First-principles data

Calculations on Sc₅Si₃ (101̄0) with a tin (100) overlayer with r2SCAN+rVV10 yield a W_sep of 2.11 J/m^2, a shortest nearest-neighbor distance across the interface of 2.78 Å and a work function difference (film minus the substrate) of 0.984 eV. Calculations on the interface between calcium and aluminum arsenide (110) with r²SCAN yield an interfacial energy γ of -2.01 J/m^2. With r2SCAN+rVV10 with HSE06 band edges, we obtain for gallium phosphide (110) covered by gold (111), lattice match 3 (remark: this method failed a lab check: a barrier's change between two metals on one substrate) an n-type barrier height of 1.36 eV and a p-type barrier height of 0.857 eV. Experiment gives Au on GaP a Schottky barrier for electrons of 1.3 eV (300 K, n-type, highest reported value) and a Schottky barrier for holes of 0.94 eV (interface Fermi level relative to valence-band maximum). With r2SCAN+rVV10, we obtain for zirconium trisulfide (001) with a cesium chloride (110) overlayer a W_sep of 0.230 J/m^2, a shortest nearest-neighbor distance across the interface of 3.56 Å and a potential step due to the interface dipole of -0.185 eV. With r2SCAN+rVV10, we obtain for copper (100) with a hafnium pentatelluride (010) overlayer a W_sep of 0.965 J/m^2, a shortest nearest-neighbor distance across the interface of 2.42 Å and a work function difference (film minus the substrate) of -0.0929 eV. Calculations on Ru₃Os on top of a-Al₂O₃ with r²SCAN (remark: a learned potential made the glass) yield a vacuum WF of the gate electrode with the dielectric removed of 4.53 eV and an unrelaxed interfacial separation energy per unit area of 1.53 J/m^2. With HSE06 with r2SCAN's spin-orbit shift, we obtain for a bismuth oxychloride/zirconium nitride iodide van der Waals heterostructure a calculated band gap of the bottom layer of 1.17 eV and a calculated band gap of the top layer of 3.51 eV. With r2SCAN+rVV10, we obtain for Im-3m V(110) on Pn-3m Cu2O(110) a shortest nearest-neighbor distance across the interface of 1.85 Å and a potential step due to the interface dipole of 0.445 eV. Calculations on CaIn₂P₂ (0001) covered by terbium arsenide (100) with r2SCAN+rVV10 with HSE06 band edges (remark: this method failed a lab check: a barrier's change between two metals on one substrate; 4f levels left out) yield an n-type barrier height of 1.06 eV and a p-type barrier height of 0.0822 eV. With r2SCAN+rVV10 with HSE06 band edges, we obtain for dysprosium chloride (010) with a RbPrSe₂ (101̄4) overlayer, lattice match 2 (remark: 4f levels left out) a valence-band edge of the film above that of the substrate of 3.64 eV and a conduction-band edge of the film above that of the substrate of 1.37 eV. With r2SCAN+rVV10 with HSE06 band edges, we obtain for a bismuth telluride/SiH van der Waals heterostructure (remark: this method failed a lab check: barrier for holes) a valence-band edge of the bottom layer above that of the top layer of 0.0724 eV. With r2SCAN+rVV10 with HSE06 band edges, we obtain for praseodymium oxyiodide (001) with a xenon tetrafluoride (111̄) overlayer (remark: 4f levels left out) a valence-band edge of the film above that of the substrate of -2.80 eV and a conduction-band edge of the film above that of the substrate of -2.47 eV.